Computed values

Crystal, Symmetry, System, Functional, Remark, Result
HfZrO4, No. 7, "hafnium-site platinum, spin magnetic moments of 1 and 0 μB in charge states -1 and -2, respectively, metastable in charge state -1", DD-r²SCAN, "the host also self-traps holes; from an extrapolated curve; such barriers missed their lab check, and real ones can be far lower", classical capture barrier from the configuration-coordinate curves (hole capture at charge -2) 0.50 eV
monoclinic ZrO2, -, "zirconium-site rhenium, net spin moment: 1 μB for charge -4, 0 μB for charge -5", DFT-r2SCAN, "one charge is never the lowest (negative U); such barriers missed their lab check, and real ones can be far lower", classical capture barrier from the configuration-coordinate curves (electron capture at charge -4) 0.11 eV; Marcus capture barrier (electron capture at charge -4) 0.11 eV
baddeleyite-type HfO2, -, "defect pair of oxygen-site fluorine and a vacant oxygen site, O sites: CN = 3 to Hf, d_avg = 2.08 Å, and CN = 3 to Hf, d_avg = 2.08 Å, M = 0 μB (q = +3), 1 μB (q = +2)", DFT-HSE06, "the pair isn't bound at some charges; the host also self-traps holes; such barriers missed their lab check, and real ones can be far lower", classical capture barrier from the configuration-coordinate curves (hole capture at charge +2) 1.09 eV; Marcus capture barrier (hole capture at charge +2) 0.92 eV
4H-SiC, No. 186, "interstitial tungsten, net spin moment: 1 μB for charge +3, 0 μB for charge +2", DFT-r2SCAN, "such barriers missed their lab check, and real ones can be far lower", classical capture barrier from the configuration-coordinate curves (hole capture at charge +2) 0.01 eV; Marcus capture barrier (hole capture at charge +2) 0.01 eV
diamond cubic Si, -, "defect pair of substitutional carbon and substitutional zinc, net spin moment: 1 μB for charge -1, 0 μB for charge -2", DFT-HSE06, "the carrier changes its orbital on the way; such barriers missed their lab check, and real ones can be far lower", classical capture barrier from the configuration-coordinate curves (electron capture at charge -1) 0.12 eV; Marcus capture barrier (electron capture at charge -1) 0.15 eV; Marcus capture barrier (hole capture at charge -2) 0.40 eV
wurtzite GaN, No. 186, "gallium-site mercury, net spin moment: 2 μB for charge +1, 1 μB for charge 0", DFT-HSE06, "such barriers missed their lab check, and real ones can be far lower", classical capture barrier from the configuration-coordinate curves (hole capture at charge 0) 0.01 eV; Marcus capture barrier (hole capture at charge 0) 0.02 eV
wurtzite AlN, -, "nitrogen-on-aluminum antisite defect, net spin moment: 1 μB for charge -1, 2 μB for charge -2", DFT-r2SCAN, "the carrier changes its orbital on the way; one vibration describes it poorly; such barriers missed their lab check, and real ones can be far lower", classical capture barrier from the configuration-coordinate curves (electron capture at charge -1) 0.19 eV
β-Ga2O3, -, "oxygen-site carbon, at the O site with 3 Ga neighbors (average distance 1.87 Å), spin moment 0 μB in the +2 charge state and 1 μB in the +1 charge state, with the +2 charge state in a metastable structure", DFT-r2SCAN, "one charge is never the lowest (negative U); a lower electronic state was found; such barriers missed their lab check, and real ones can be far lower", classical capture barrier from the configuration-coordinate curves (electron capture at charge +2) 0.17 eV; Marcus capture barrier (electron capture at charge +2) 0.28 eV
α-Al2O3, -, "aluminum-site iron, spin magnetic moments of 2 and 3 μB in charge states +1 and 0, respectively, metastable in charge state 0", DFT-r2SCAN, "a lower electronic state was found; such barriers missed their lab check, and real ones can be far lower", classical capture barrier from the configuration-coordinate curves (hole capture at charge 0) 0.17 eV; Marcus capture barrier (hole capture at charge 0) 0.12 eV
zinc-blende SiGe, -, "silicon-site tantalum, ordered-alloy cell, N↑ − N↓ equivalent to 1 μB with defect charge 0 and 2 μB with defect charge -1", DFT-r2SCAN, "such barriers missed their lab check, and real ones can be far lower", classical capture barrier from the configuration-coordinate curves (electron capture at charge 0) 1.10 eV; Marcus capture barrier (electron capture at charge 0) 1.03 eV; Marcus capture barrier (hole capture at charge -1) 1.27 eV
InGaZnO4, No. 10, "vacant zinc site, cation-ordered cell, M = 1 μB at charge -1, M = 0 μB at charge -2", DFT-r2SCAN, "one charge is never the lowest (negative U); such barriers missed their lab check, and real ones can be far lower", classical capture barrier from the configuration-coordinate curves (electron capture at charge -1) 0.41 eV
bixbyite In2O3, Ia-3, "Fe on In's site, on the In site with 6 O neighbours at a mean 2.19 Å, net spin 4 μB at charge +1 and 5 μB at charge 0", DFT-r2SCAN, "such barriers missed their lab check, and real ones can be far lower", classical capture barrier from the configuration-coordinate curves (electron capture at charge +1) 0.00 eV
low quartz (SiO2), -, "defect pair of silicon-site arsenic and a vacant oxygen site, spin magnetic moments of 1 and 0 μB in charge states +2 and +1, respectively, metastable in charge state +1", HISS, "it has rearranged away from the named sites; an unsure charge correction; such barriers missed their lab check, and real ones can be far lower", classical capture barrier from the configuration-coordinate curves (hole capture at charge +1) 0.03 eV; Marcus capture barrier (hole capture at charge +1) 0.01 eV
beta-Si3N4, -, "nitrogen-site arsenic, N site with 3 Si ligands, mean bond length 1.74 Å, net spin moment 0 μB when the charge is 0 and 1 μB when it is -1", DFT-HSE06, "one charge is never the lowest (negative U); from an extrapolated curve; such barriers missed their lab check, and real ones can be far lower", classical capture barrier from the configuration-coordinate curves (electron capture at charge 0) 0.19 eV; Marcus capture barrier (electron capture at charge 0) 0.21 eV; Marcus capture barrier (hole capture at charge -1) 1.83 eV
Ge-I, -, "substitutional silver, net spin moment: 2 μB for charge -1, 1 μB for charge -2", HISS, "the spin is unsure; from an extrapolated curve; such barriers missed their lab check, and real ones can be far lower", classical capture barrier from the configuration-coordinate curves (electron capture at charge -1) 0.22 eV
Si2N2O, Cmc21, "vacancy of N, net spin 0 μB at charge -1 and 1 μB at charge -2", DD-r²SCAN, "such barriers missed their lab check, and real ones can be far lower", classical capture barrier from the configuration-coordinate curves (electron capture at charge -1) 0.00 eV; Marcus capture barrier (electron capture at charge -1) 0.00 eV
zinc-blende GaAs, -, "interstitial iridium, spin magnetic moments of 2 and 1 μB in charge states +1 and 0, respectively, metastable in charge state +1", DD-r²SCAN, "the spin is unsure; from an extrapolated curve; such barriers missed their lab check, and real ones can be far lower", classical capture barrier from the configuration-coordinate curves (hole capture at charge 0) 0.01 eV
hexagonal La2O3, No. 164, "vacant oxygen site, at the O site with 6 La neighbors (average distance 2.73 Å), spin moment 0 μB in the +2 charge state and 1 μB in the +1 charge state, with the +2 charge state in a metastable structure", DFT-HSE06, "from an extrapolated curve; such barriers missed their lab check, and real ones can be far lower", classical capture barrier from the configuration-coordinate curves (electron capture at charge +2) 0.27 eV